1. rhombohedral Ca₂MgP₂O₈ [R3̄m, rhombohedral]: PBE mean electron mass 0.45 electron masses
2. orthorhombic Sn₂Si₉Ge [Fmm2, orthorhombic]: r2SCAN mean electron mass 0.19 electron masses
3. orthorhombic TaNbO₅ [Pmc2₁, orthorhombic]: PBEsol (remark: doubtful) mean electron mass 0.75 electron masses
4. orthorhombic SnGeSSe [Pmc2₁, orthorhombic], isolated sheet, 3-layer slab: PBE mean electron mass 0.41 electron masses
5. rhombohedral InGaSe₂ [R3m, rhombohedral]: PBE+D3(BJ) mean electron mass 0.08 electron masses
6. monoclinic Ga₄Al₂PN₅ [C2, monoclinic]: r2SCAN mean electron mass 0.21 electron masses
7. orthorhombic Y₃NbO₇ [Cmcm, orthorhombic]: PBEsol mean electron mass 0.98 electron masses
8. monoclinic MoSSe [Cm, monoclinic], isolated sheet, 1L: LDA mean electron mass 0.51 electron masses
9. rhombohedral PbSnSTe [R3m, rhombohedral]: PBE (remark: doubtful: the gap is so narrow that the bands may be inverted) mean electron mass 0.12 electron masses
10. rhombohedral Al₅PAs₃Sb [R3m, rhombohedral]: LDA mean electron mass 0.13 electron masses
11. Al4AsSb3 [R3m]: PBEsol mean electron mass 0.11 electron masses
12. cubic CsKSnCl₆ [F4̄3m, cubic]: PBE mean electron mass 0.51 electron masses
13. cubic Ag₈SO₃ [F4̄3m, cubic]: LDA mean electron mass 0.46 electron masses
14. monoclinic SnSi₂GeO₈ [P2, monoclinic]: PBEsol mean electron mass 0.29 electron masses
15. orthorhombic In₂ClBr [Amm2, orthorhombic], isolated sheet, 2-layer slab: GLLB-SC mean electron mass 0.30 electron masses
16. Rb2TaNbO6 [I4mm]: optB86b-vdW (remark: doubtful) mean electron mass 0.51 electron masses
17. monoclinic In₅GaAl₄P₄As₆ [Pm, monoclinic]: PBEsol mean electron mass 0.06 electron masses
18. HfTiS4 [P21212]: PBE (remark: doubtful) mean electron mass 0.71 electron masses
19. orthorhombic Sb₂Se₃ [Pnma, orthorhombic], isolated sheet, 2-layer slab: LDA (remark: doubtful) mean electron mass 0.19 electron masses
20. rhombohedral Zn₂HfGeO₆ [R3, rhombohedral]: PBE mean electron mass 0.31 electron masses
21. monoclinic Ge₄STeSe₂ [Pm, monoclinic]: LDA mean electron mass 0.22 electron masses
22. monoclinic Ag₄Al₃InTe₈ [C2, monoclinic]: PBE mean electron mass 0.09 electron masses
23. Mg2PBr [P-6m2]: PBE mean electron mass 0.21 electron masses
24. orthorhombic Zn₃CdS₃Se [Amm2, orthorhombic]: r2SCAN mean electron mass 0.17 electron masses